First-principles data

According to r2SCAN meta-GGA, Ca2GaAlO5 (Ima2) has a volume of 12 Å³/atom. At the r2SCAN meta-GGA level, HfCoGe (Pnma) shows a largest atomic moment of 1.01 μB, a magnetisation of 0.24 T, a size of the spin polarisation at Fermi level of 18 % and a lead of parallel spins over the best other order of 9 meV per magnetic atom. According to r²SCAN+rVV10, Zn3In2Ge3Te9 (P3m1) has an energy of formation of -0.3 eV/atom. At the r2SCAN meta-GGA level, Ac3GeS2 (C2/c) shows a net moment of 0.0 μB/atom. At the PBEsol+U+V (U and V by linear response) level, LiCa7Fe8Te8O48 (P1) (element: Fe) shows a largest moment of an atom by PBEsol+U+V of 3.40 μB. According to r²SCAN+rVV10, CsRbGdLuO4 (Pmma) has a volume of 17 Å³/atom. According to r2SCAN meta-GGA, a (100) slab of BiCu16Hg7InSi7Te32 (P-42m) has a surface energy of 0.4 J/m2. According to r²SCAN+U, monoclinic MnV2O6 has a bulk modulus of 79 GPa.